DFT results

formula, case, theory, remark, "initial-state shift in Te 3d core-electron binding energy (ΔCEBE) from its perfect-crystal value, for a single atom 5.7 Å from the defect center [eV]", "Te 3d binding energy shift from the defect-free crystal in the initial-state approximation, for one atom 5.8 Å from the defect centre (lower value of 2 site types at this distance) [eV]", "Te 3d BE shift vs. defect-free bulk in the initial-state approximation (single atom 5.8 Å from the defect centre, higher-valued of 2 environments at this distance) [eV]", "initial-state shift in Cd 3d core-electron binding energy (ΔCEBE) from its perfect-crystal value, for a single atom 5.9 Å from the defect center [eV]", "initial-state shift in Te 3d core-electron binding energy (ΔCEBE) from its perfect-crystal value, for a single atom 6.4 Å from the defect center [eV]"
cadmium telluride, "defect pair of arsenic at the tellurium position and arsenic at the tellurium position, charge +2", DFT (r2SCAN), "such values missed their lab check, which had only other elements", 0.38, 0.33, 0.52, 0.81, 0.54